Formula & Symmetry & System & Functional & Remark & Result \\
\hline
hydrolysis of Si(OH)$_{3}$–NHSi(CH$_{3}$)$_{3}$ (a cluster mimicking SiCN) at the Si–N bond promoted by H$_{3}$PO$_{4}$(aq) & - & associative pathway, 3 additional explicit waters, etchant concentration 1 mol/L & LC-ωPBE-D3(BJ)/SMD//B3LYP-D4 & this method missed its lab check & Gibbs energy of the reactant complex relative to the separated reactants (25 °C) -9.1 kJ/mol; Gibbs energy of the first transition state relative to the separated reactants (Si-O forms, 25 °C) 27.8 kJ/mol; Gibbs energy of the first intermediate relative to the separated reactants (adduct, 25 °C) 20.8 kJ/mol; Gibbs energy of the second intermediate relative to the separated reactants (adduct, 25 °C) 14.8 kJ/mol; Gibbs energy of the third transition state relative to the separated reactants (Si-N breaks, 25 °C) 32.8 kJ/mol; Gibbs energy of the product complex relative to the separated reactants (25 °C) -63.0 kJ/mol \\
In$_{2}$O$_{3}$ (bixbyite), (111) surface, no adsorbates & - & reaction InCl3(CO)* + 3 H* (on O) → In vacancy holding 3 H + InCl3(CO)(g) at a top In atom (originally bonded to 5 O), 1.78 nm^2 surface supercell & RPBE//r2SCAN+rVV10 & not checked against measurements; a state may be metastable; the last uptake includes an O atom's return to its site & desorption energy of the etch product 0.90 eV \\
SiMe3(NMe2) adsorbed on α-cristobalite SiO2(101) with 4.9 Cl per nm² & - & non-dissociative adsorption, θ = 0.61 nm⁻² & r2SCAN+rVV10 & - & shortest nonbonded distance from adsorbate N to surface Cl 3.20 Å \\
intermediate of the gas-phase silylation Rh(Me-amd)(CO)2 + Si2H6 → Rh(SiH3)(CO)2 + SiH3N(C(CH3)(NCH3))(CH3) & - & singlet, whose only reacting bonds are the old Rh-N and the new Rh-Si; Me-amd: N,N'-dimethylacetamidinate & ωB97X-D3(BJ) & - & entropy at 298 K and 1 bar relative to the separated reactants -162.0 J/(mol K); Rh-Si distance (additional bond between the two reactants) 2.34 Å; Rh-Si Mayer bond order (additional bond between the two reactants) 0.83; total Hirshfeld charge on the first reactant's atoms 0.24 e \\
ZnInGaO4 & R3m & V on Zn's site, ordered model, charge +1, 2 unpaired electrons, no free-carrier scattering, 1e20 defects/cm³, averaged over directions & r2SCAN + T-matrix and Boltzmann transport & this method missed its lab check on dopants that give free carriers; the defect's scattering is probably a little low; leaves out scattering by the defect's spin or reorientation; the real, disordered material conducts heat much less well & lattice thermal conductivity at 200 K 39.0 W/(m K); lattice thermal conductivity at 400 K 16.2 W/(m K); lattice thermal conductivity at 600 K 10.1 W/(m K) \\
gaseous GeCl3(NEtMe) & - & name: trichloro(ethylmethylamino)germane & G0W0@ωB97X-D3(BJ)//ωB97X-D3(BJ) & - & binding energy of occupied level 13 (counted from the highest, with levels of like energy grouped) 15.6 eV; binding energy of occupied level 14 (counted from the highest, with levels of like energy grouped) 16.3 eV; binding energy of occupied level 15 (counted from the highest, with levels of like energy grouped) 16.4 eV; binding energy of occupied level 16 (counted from the highest, with levels of like energy grouped) 18.1 eV \\
reaction Ir(MeCp)(chd)* → Ir(chd)* + (MeCp)* on Ir(211) & - & chd: 1,3-cyclohexadiene & harmonic transition-state theory on optB88-vdW//rev-vdW-DF2 & the same calculation in rev-vdW-DF2 missed its lab check on barriers; an adsorbate's ring lies on the surface, and has nearly left its metal & log10 of the forward rate constant in s⁻¹ (200 °C) 3.5; log10 of the forward rate constant in s⁻¹ (300 °C) 5.1; log10 of the forward rate constant in s⁻¹ (400 °C) 6.3 \\
monoclinic Ga$_{2}$O$_{3}$ & - & oxygen divacancy (VO–VO), charge +1, spin 1/2, on the O site with 3 Ga at a mean 1.91 Å and the O site with 3 Ga at a mean 1.87 Å, about C1 symmetry, nucleus: Ga with 5 O at 1.91 to 2.04 Å, 3.34 Å from the atom with the most spin & PBEsol on HSE06 geometries & this charge is never the stable one; the isotropic part lacks core polarization & isotropic ⁶⁹Ga hyperfine coupling a 295 MHz; axial ⁶⁹Ga hyperfine coupling b (A∥ = a + 2b) 13.3 MHz \\